First-principles data

crystal	space group	case	theory	result
HfFePtAl	F-43m	(110) surface, 10.9 Å film	HSE	net magnetization 0.56 μB/atom
TiPdAu2	Pmmn	(100) surface, 9.4 Å film	r²SCAN	work function 4.84 eV